Calculated properties

At the r²SCAN level, the (01-12) surface of trigonal silicon(IV) oxide (P3121, #152) (α-quartz structure, 16.0 Å slab, relaxed in the 1×1 cell, cut between atomic planes 0.23 Å apart, with O outermost on one side and Si on the other, on the side cut with O outermost, for the outermost O atom) (remark: a lower magnetic state may have been missed; may depend on the slab's thickness; the slab may have begun to change phase, so it may depend on the thickness; the clean faces are a reconstruction, which may need heat to form; the indices depend on the axes' setting, which may be turned 180° about c from the usual one) shows a vertical shift from the bulk lattice site (positive towards the vacuum) of -0.12 Å, an in-plane displacement from the bulk position of 0.11 Å, a partial charge from Bader analysis of -1.62 e and a nearest O–Si separation of 1.622 Å.
At the PBEsol level, the step along [-12-10] (that of faces tilted towards (0001)) on the (10-11) surface of Co (P63/mmc) (unreconstructed, terrace ending in a close pair of planes, one layer high, from the vicinal (30-34) surface with terraces 14.5 Å wide, second lowest-energy edge termination in PBEsol, whose least coordinated atom is Co with 7 neighbours, for the Co atom with 10 neighbours within 2.92 Å) shows an outward displacement from the bulk position normal to the vicinal surface of 0.06 Å, an average relative bond-length change Δd/d_bulk of -0.1 %, an occupied d-band center relative to the Fermi level of -2.10 eV and a site-resolved magnetic moment of 1.68 Bohr magnetons.
According to PBEsol, the [11-2]-oriented open step on the titanium-terminated (111) face of cubic titanium(III) nitride (Fm-3m, #225) (unreconstructed, one layer high, from the vicinal (375) surface with terraces 7.4 Å wide, lowest-energy edge termination in PBEsol at midway chemical potentials, whose least coordinated atom is Ti with 3 neighbours, with 1 more N atom per period than the crystal and its terraces would have, mean over the Ti atoms with 3 neighbours within 2.53 Å) has an outward displacement from the bulk position normal to the vicinal surface of -0.15 Å, an average relative bond-length change Δd/d_bulk of -5.4 % and an occupied d-band center relative to the Fermi level of -2.72 eV.